First-principles data

Task: estimate the transition-state theory on optB88-vdW//r2SCAN+rVV10 result for the reaction SiMe2(nBu)(NMe2) → SiC8H21N(H)* (in which the surface's O-H bond parts, with what it took from the surface in brackets; SiMe2(nBu)(NMe2) = butyl(dimethylamino)dimethylsilane) on a-SiO₂ with an OH site density of 4.1 sites/nm² (A = 1.45 nm², P = 10 Pa) (remark: r2SCAN+rVV10 missed its lab check on sticking probabilities; one patch of a glass that a learned potential made; the saddle may be that of another motion; the slab has a lower form).
Answer: log10 of the rate constant of the reaction from the adsorbed state in s⁻¹ (250 °C) 9.2

Q: What does transition-state theory on HSE06-D3(BJ)//r2SCAN+rVV10 give for the reaction N-H* + HfCl4 → N-HfCl3* + HCl on (0001) surface of β-Si₃N₄ bearing 6.0 Si-H bonds and 6.0 NH groups per square nanometer (A = 1.50 nm², P = 10 Pa) (remark: r2SCAN+rVV10 missed its lab check on sticking probabilities; a lower path may exist; with estimated vibrations)?
A: The log10 of the rate constant of the reaction from the adsorbed state in s⁻¹ (250 °C) is -9.2.

Task: estimate the transition-state theory on rev-vdW-DF2//r2SCAN+rVV10 result for the reaction Ru(dmbd)(CO)2* + H2 → Ru(dmbd)(CO)(H2)* + CO on amorphous HfO2 with 6.7 OH per nm², carrying the product of Ru(dmbd)(CO)3 → Ru(dmbd)(CO)2* + CO (1.19 nm² cell, gas at 10 Pa) (remark: not checked against measurements; a higher saddle may lie on the way; one patch of a glass that a learned potential made; the ligand could probably leave far faster unaided; the precursor's own reaction is doubtful; the saddle covers only part of the step; with estimated vibrations).
Answer: log10 of the rate constant of the reaction from the adsorbed state in s⁻¹ (250 °C) -0.4

Q: What does transition-state theory on optB88-vdW//r2SCAN+rVV10 give for the reaction [C6H4N3]* + MoO2Cl2 → Cl* + [C6H4N3]MoO2Cl at a full inhibitor layer of benzotriazole (bound by benzotriazole + OH* → C6H4N3* + H2O; 3.6 per nm²) on a-Al₂O₃ with an OH site density of 7.2 sites/nm² (A = 1.11 nm², P = 10 Pa) (remark: not checked against measurements; from a constrained structure, not a true saddle; one patch of a glass that a learned potential made; the slab has a lower form; the top may be a constrained point on the way into the layer; with estimated vibrations)?
A: The log10 of the rate constant of the reaction from the adsorbed state in s⁻¹ (400 °C) is -4.0.

Q: What does transition-state theory on rev-vdW-DF2//r2SCAN+rVV10 give for the reaction aniline → C6H6N* + H* (by C-H scission) on Ru(0001) slab carrying a complete H adlayer in the fcc hollows (A = 1.01 nm², P = 10 Pa) (remark: this method missed its lab check on sticking probabilities; with estimated vibrations)?
A: The log10 of the rate constant of the reaction from the adsorbed state in s⁻¹ (250 °C) is -6.8.